Computed values

| crystal | symmetry | functional | result |
|---|---|---|---|
| ZnMgTe2 | Pmn2_1, orthorhombic | r²SCAN+rVV10 and r²SCAN | largest longitudinal e 0.07 C/m²; largest longitudinal d 1.4 pC/N; largest shear d 2.5 pC/N; size of hydrostatic d 0.1 pC/N; largest longitudinal g 17.8 mV m/N; largest thickness coupling k2 0.1 % |
| IrAsTe | P2_13, cubic | DFT-r2SCAN | largest longitudinal e 0.17 C/m²; largest longitudinal d 1.0 pC/N; largest shear d 1.7 pC/N; size of hydrostatic d 0.0 pC/N; largest longitudinal g 5.0 mV m/N; largest thickness coupling k2 0.1 % |
| Zn4CdSe5 | P3m1, trigonal | DFT-r2SCAN | largest longitudinal e 0.12 C/m²; largest longitudinal d 2.4 pC/N; largest shear d 4.3 pC/N; size of hydrostatic d 0.7 pC/N; largest longitudinal g 28.5 mV m/N; largest thickness coupling k2 0.2 % |
| Ti2SrBaN4 | P4mm, tetragonal | DFT-r2SCAN | largest longitudinal e 1.05 C/m²; largest longitudinal d 10.0 pC/N; largest shear d 11.9 pC/N; size of hydrostatic d 4.3 pC/N; largest longitudinal g 48.5 mV m/N; largest thickness coupling k2 3.8 % |
| AlGaCoO4 | P4_1, tetragonal | r²SCAN+U and HSE06 | largest longitudinal e 0.02 C/m²; largest longitudinal d 0.1 pC/N; largest shear d 0.2 pC/N; size of hydrostatic d 0.1 pC/N; largest longitudinal g 1.3 mV m/N; largest thickness coupling k2 0.0 % |
| HgAg2SI2 | Cmc2_1, orthorhombic | r²SCAN+rVV10 and r²SCAN | largest longitudinal e 0.30 C/m²; size of hydrostatic d 2.4 pC/N; largest thickness coupling k2 2.0 %; largest clamped film e31f 0.24 C/m²; largest harvesting figure 0.75 GPa |
| InCdAsS | R3m, rhombohedral | r²SCAN+rVV10 and r²SCAN | largest longitudinal e 0.24 C/m²; largest longitudinal d 3.1 pC/N; largest shear d 4.3 pC/N; size of hydrostatic d 1.2 pC/N; largest longitudinal g 30.3 mV m/N; largest thickness coupling k2 0.6 % |
| ZnSe | P6_3mc, hexagonal | DFT-r2SCAN | largest longitudinal e 0.02 C/m²; largest longitudinal d 0.2 pC/N; largest shear d 0.5 pC/N; size of hydrostatic d 0.1 pC/N; largest longitudinal g 2.7 mV m/N; largest thickness coupling k2 0.0 % |
| K2Pb2O3 | I213 | DFT-r2SCAN | largest longitudinal e 0.02 C/m²; largest longitudinal d 0.6 pC/N; largest shear d 1.1 pC/N; size of hydrostatic d 0.0 pC/N; largest longitudinal g 7.3 mV m/N; largest thickness coupling k2 0.0 % |
| GePN3 | P2_1, monoclinic | DFT-r2SCAN | largest longitudinal e 0.44 C/m²; largest longitudinal d 3.1 pC/N; largest shear d 7.0 pC/N; size of hydrostatic d 0.3 pC/N; largest longitudinal g 38.8 mV m/N; largest thickness coupling k2 1.0 % |
| BaMnS2O8 | P321, trigonal | r²SCAN+U and HSE06 | largest longitudinal e 0.14 C/m²; largest longitudinal d 2.1 pC/N; largest shear d 4.5 pC/N; size of hydrostatic d 0.0 pC/N; largest longitudinal g 29.6 mV m/N; largest thickness coupling k2 0.5 % |
| VAu3Se4 | P-43m, cubic | r²SCAN+rVV10 and r²SCAN | largest longitudinal e 0.23 C/m²; largest longitudinal d 10.2 pC/N; largest shear d 17.6 pC/N; size of hydrostatic d 0.0 pC/N; largest longitudinal g 107 mV m/N; largest thickness coupling k2 1.1 % |
| Zn3MgO4 | Pmn2_1, orthorhombic | DFT-r2SCAN | largest longitudinal e 1.34 C/m²; largest longitudinal d 13.1 pC/N; largest shear d 17.4 pC/N; size of hydrostatic d 0.7 pC/N; largest longitudinal g 130 mV m/N; largest thickness coupling k2 10.5 % |
| Ti2MnMgO6 | R3, rhombohedral | r²SCAN+U and HSE06 | largest longitudinal e 0.23 C/m²; largest longitudinal d 1.0 pC/N; largest shear d 1.4 pC/N; size of hydrostatic d 0.7 pC/N; largest longitudinal g 8.0 mV m/N; largest thickness coupling k2 0.2 % |
| cubic YOF | F-43m, cubic | DFT-r2SCAN | largest longitudinal e 0.96 C/m²; largest longitudinal d 8.5 pC/N; largest shear d 14.7 pC/N; size of hydrostatic d 0.0 pC/N; largest longitudinal g 65.1 mV m/N; largest thickness coupling k2 3.2 % |
| DyNiSb | F-43m | DFT-r2SCAN | largest longitudinal e 0.40 C/m²; largest longitudinal d 3.8 pC/N; largest shear d 6.6 pC/N; size of hydrostatic d 0.0 pC/N; largest longitudinal g 21.3 mV m/N; largest thickness coupling k2 0.5 % |
| Bi2Pd4Hf3Sb2 | I-42m, tetragonal | DFT-r2SCAN | largest longitudinal e 0.10 C/m²; largest longitudinal d 0.9 pC/N; largest shear d 2.4 pC/N; size of hydrostatic d 0.0 pC/N; largest longitudinal g 4.9 mV m/N; largest thickness coupling k2 0.0 % |
| rhombohedral BN | - | r²SCAN+rVV10 and r²SCAN | largest longitudinal e 0.37 C/m²; largest longitudinal d 3.4 pC/N; largest shear d 3.2 pC/N; size of hydrostatic d 3.3 pC/N; largest longitudinal g 119 mV m/N; largest thickness coupling k2 1.5 % |
| MgCaSrP2 | Cmc2_1, orthorhombic | r²SCAN+rVV10 and r²SCAN | largest longitudinal e 0.79 C/m²; largest longitudinal d 23.0 pC/N; largest shear d 29.8 pC/N; size of hydrostatic d 9.0 pC/N; largest longitudinal g 139 mV m/N; largest thickness coupling k2 7.4 % |
| CuAlS2 | P-4m2 | DFT-r2SCAN | largest longitudinal e 0.11 C/m²; largest longitudinal d 1.1 pC/N; largest shear d 2.2 pC/N; size of hydrostatic d 0.0 pC/N; largest longitudinal g 14.9 mV m/N; largest thickness coupling k2 0.1 % |
| Ga7ScN8 | Cm, monoclinic | DFT-r2SCAN | largest longitudinal e 0.92 C/m²; largest longitudinal d 4.0 pC/N; largest shear d 5.5 pC/N; size of hydrostatic d 0.2 pC/N; largest longitudinal g 37.9 mV m/N; largest thickness coupling k2 2.5 % |
| WFeZn2O6 | P1, triclinic | r²SCAN+U and HSE06 | largest longitudinal e 1.22 C/m²; largest longitudinal d 8.8 pC/N; largest shear d 14.0 pC/N; size of hydrostatic d 1.9 pC/N; largest longitudinal g 27.5 mV m/N; largest thickness coupling k2 1.9 % |
| Ti2FeMnO6 | P1, triclinic | PBEsol+U | largest longitudinal e 0.33 C/m²; largest longitudinal d 2.0 pC/N; largest shear d 4.3 pC/N; size of hydrostatic d 0.7 pC/N; largest longitudinal g 9.6 mV m/N; largest thickness coupling k2 0.2 % |
| Mg2MoO7Se | P2_1, monoclinic | DFT-r2SCAN | largest longitudinal e 0.34 C/m²; largest longitudinal d 10.3 pC/N; largest shear d 12.9 pC/N; size of hydrostatic d 6.8 pC/N; largest longitudinal g 159 mV m/N; largest thickness coupling k2 3.2 % |